{"compound": "reaction Ir(CH2CHCH2)3(g) + 1/2 [Al(N(CH3)2)3]2(g) → IrAl(s) + 3 CH3CHCH2(g) + 3 HCN(g) + 3 CH4(g)", "method": "ωB97M(2) with measured sublimation enthalpies and rev-vdW-DF2's formation energy of the solid", "remark": "the same calculation in ωB97M-V missed its lab check", "reaction enthalpy at 298 K [eV]": 1.42}
{"compound": "reaction MoH2Cp2(g) + 20 N2O(g) → Mo(s) + 10 CO2(g) + 6 H2(g) + 20 N2(g)", "method": "CCSD(T) with measured sublimation enthalpies", "reaction enthalpy at 298 K [eV]": -61.31}
{"compound": "the reaction Ni(dmap)2(g) + SiH2Cl2(g) → NiSi(s) + 2 CH3N(CH3)CH2C(CH3)O(g) + H2(g) + 2 HCl(g)", "system": "dmap: 1-dimethylamino-2-propoxide", "method": "ωB97M-V with measured sublimation enthalpies and rev-vdW-DF2's formation energy of the solid", "remark": "this method missed its lab check", "reaction enthalpy at 298 K [eV]": 1.09}
{"compound": "reaction MoOCl4(g) + 5 SiH4(g) → MoSi2(s) + 2 SiCl2(g) + SiO(g) + 10 H2(g)", "method": "CCSD(T) with measured sublimation enthalpies and rev-vdW-DF2's formation energy of the solid", "reaction enthalpy at 298 K [eV]": -1.69}
{"compound": "reaction Rh(CH2CHCH2)3(g) + 18 N2O(g) → Rh(s) + 9 CO2(g) + 15/2 H2(g) + 18 N2(g)", "method": "ωB97M(2) with measured sublimation enthalpies", "remark": "the same calculation in ωB97M-V missed its lab check", "reaction enthalpy at 298 K [eV]": -54.28}
{"compound": "reaction Ru(CH3)Cp(CO)2(g) + CH3OH(g) → Ru(s) + CpH(g) + HCHO(g) + 2 CO(g) + CH4(g)", "method": "ωB97M-V with measured sublimation enthalpies", "remark": "this method missed its lab check", "reaction enthalpy at 298 K [eV]": 0.92}
{"compound": "reaction 1/2 [IrCl3]2(g) + 1/2 B2H6(g) → Ir(s) + BCl3(g) + 3/2 H2(g)", "method": "ωB97M-V with measured sublimation enthalpies", "remark": "this method missed its lab check", "reaction enthalpy at 298 K [eV]": -3.92}
{"compound": "reaction CoCp(CO)2(g) + 2 Al(C2H5)3(g) → CoAl(s) + Al(C2H5)2Cp(g) + 2 C2H4(g) + 2 C2H6(g) + 2 CO(g)", "method": "ωB97M-V with measured sublimation enthalpies and rev-vdW-DF2's formation energy of the solid", "remark": "this method missed its lab check", "reaction enthalpy at 298 K [eV]": -1.34}
{"compound": "reaction Ti(N(CH3)2)4(g) + Si2Cl6(g) + H2(g) → TiSi2(s) + 4 CH3NCH2(g) + 6 HCl(g)", "method": "ωB97M(2) with measured sublimation enthalpies and rev-vdW-DF2's formation energy of the solid", "remark": "the same calculation in ωB97M-V missed its lab check", "reaction enthalpy at 298 K [eV]": 8.29}
{"compound": "reaction 31 Ni(CH2CHCH2)Cp(g) + 12 SiCl4(g) + 55 H2(g) → Ni31Si12(s) + 31 CpH(g) + 31 CH3CHCH2(g) + 48 HCl(g)", "method": "ωB97M-V with measured sublimation enthalpies and rev-vdW-DF2's formation energy of the solid", "remark": "this method missed its lab check", "reaction enthalpy at 298 K [eV]": -33.13}
{"compound": "reaction Ti(CH3)Cl3(g) + 5 Al(CH3)2Cl(g) + 7/2 H2(g) → TiAl(s) + 4 Al(CH3)Cl2(g) + 7 CH4(g)", "method": "ωB97M-V with measured sublimation enthalpies and rev-vdW-DF2's formation energy of the solid", "remark": "this method missed its lab check", "reaction enthalpy at 298 K [eV]": -5.02}
{"compound": "the reaction 3 RhCp(CO)2(g) + 4 SiH4(g) → Rh3Si4(s) + 3 CpH(g) + 6 CO(g) + 13/2 H2(g)", "method": "ωB97M-V with measured sublimation enthalpies and rev-vdW-DF2's formation energy of the solid", "remark": "this method missed its lab check", "reaction enthalpy at 298 K [eV]": -4.69}
{"compound": "the reaction [RuCl2(CO)3]2(g) + 13 SiH2Cl2(g) → Ru2Si3(s) + 10 SiHCl3(g) + 6 CO(g) + 8 H2(g)", "method": "ωB97M(2) with measured sublimation enthalpies and rev-vdW-DF2's formation energy of the solid", "remark": "the same calculation in ωB97M-V missed its lab check", "reaction enthalpy at 298 K [eV]": -2.07}
{"compound": "overall reaction WF6(g) + (3/2) SiH2Cl2(g) = W(s) + (3/2) SiF4(g) + 3 HCl(g)", "method": "ωB97M(2) with measured sublimation enthalpies", "remark": "the same calculation in ωB97M-V missed its lab check", "reaction enthalpy at 298 K [eV]": -3.45}
{"compound": "reaction Co(CO)3(NO)(g) + 9/2 SiH2Cl2(g) → CoSi2(s) + 5/2 SiCl2(g) + 3 CO(g) + 4 HCl(g) + NH3(g) + H2O(g)", "method": "ωB97M-V with measured sublimation enthalpies and rev-vdW-DF2's formation energy of the solid", "remark": "this method missed its lab check", "reaction enthalpy at 298 K [eV]": 1.61}
{"compound": "conversion of WO2Cl2(g) + 2 SiCl4(g) + 7 H2(g) into WSi2(s) + 10 HCl(g) + 2 H2O(g)", "method": "ωB97M(2) with measured sublimation enthalpies and rev-vdW-DF2's formation energy of the solid", "remark": "the same calculation in ωB97M-V missed its lab check", "reaction enthalpy at 298 K [eV]": 5.71}
{"compound": "reaction Ni(dmap)2(g) + 2 SiH4(g) → NiSi2(s) + 2 CH3N(CH3)CH2C(CH3)O(g) + 5 H2(g)", "system": "dmap: 1-dimethylamino-2-propoxide", "method": "CCSD(T) with measured sublimation enthalpies and rev-vdW-DF2's formation energy of the solid", "reaction enthalpy at 298 K [eV]": -0.17}
{"compound": "reaction RhCp(CO)2(g) + AlI3(g) + 1/2 H2(g) → RhAl(s) + CpH(g) + 2 CO(g) + 3/2 I2(g)", "method": "CCSD(T) with measured sublimation enthalpies and rev-vdW-DF2's formation energy of the solid", "reaction enthalpy at 298 K [eV]": 1.74}